First-principles data

formula  space group  case  functional  remark  result
CdLa2MnO6  No. 146  ordering with R3 symmetry, 57% of pairs unlike  MACE-MPA-0 (machine-learned potential)  -  G_H 38.40 GPa; Young's modulus E in the Hill approximation 104.8 GPa; highest Gamma-point phonon wavenumber of the calculated cell 602.6 1/cm; relative energy vs. R-3 ordering 53.36 meV/atom; Voigt-Reuss-Hill Poisson ratio ν_VRH 0.364; aggregate compressional wave velocity V_P 5.269 km s⁻¹
MgZr8  P6/mmm  -  MACE-MPA-0 (machine-learned potential)  -  G_H 36.01 GPa; Young's modulus E in the Hill approximation 94.93 GPa; elastic stiffness coefficient c11 142.4 GPa; elastic stiffness coefficient c12 64.79 GPa; elastic stiffness coefficient c13 53.82 GPa; elastic stiffness coefficient c33 153.8 GPa
PdPb3P4  No. 121  -  SevenNet-l3i5 (machine-learned potential)  -  G_H 13.31 GPa; Young's modulus E in the Hill approximation 37.83 GPa; elastic stiffness coefficient c11 91.99 GPa; elastic stiffness coefficient c12 73.23 GPa; elastic stiffness coefficient c13 73.29 GPa; elastic stiffness coefficient c33 97.88 GPa
Ag2Ge4O9  No. 29  -  DFT (PBEsol)  -  G_H 30.20 GPa; Young's modulus E in the Hill approximation 81.20 GPa; Voigt-Reuss-Hill Poisson ratio ν_VRH 0.344; aggregate compressional wave velocity V_P 4.634 km s⁻¹; transverse elastic wave velocity in the polycrystal 2.258 km s⁻¹
Sn3SiC  Cm  -  SevenNet-l3i5 (machine-learned potential)  -  G_H 14.82 GPa; Young's modulus E in the Hill approximation 41.11 GPa; Voigt-Reuss-Hill Poisson ratio ν_VRH 0.387; aggregate compressional wave velocity V_P 3.801 km s⁻¹; transverse elastic wave velocity in the polycrystal 1.631 km s⁻¹; θ_D from the mean sound velocity 191.2 K
CoPd2Ni2  No. 107  -  EAM (force field)  -  G_H 52.87 GPa; Young's modulus E in the Hill approximation 142.9 GPa; elastic stiffness coefficient c11 243.7 GPa; elastic stiffness coefficient c12 95.45 GPa; elastic stiffness coefficient c13 143.4 GPa; elastic stiffness coefficient c33 187.7 GPa
TlYbS2  P63/mmc  on the lattice of CsYbS2  DFT (PBEsol)  4f levels left out  G_H 18.64 GPa; Young's modulus E in the Hill approximation 46.39 GPa; elastic stiffness coefficient c11 71.03 GPa; elastic stiffness coefficient c12 17.37 GPa; elastic stiffness coefficient c13 8.72 GPa
AgSnCl3  No. 1  -  MACE-MPA-0 (machine-learned potential)  -  G_H 4.53 GPa; Young's modulus E in the Hill approximation 11.95 GPa; Voigt-Reuss-Hill Poisson ratio ν_VRH 0.318; aggregate compressional wave velocity V_P 2.287 km s⁻¹; transverse elastic wave velocity in the polycrystal 1.182 km s⁻¹; θ_D from the mean sound velocity 121.5 K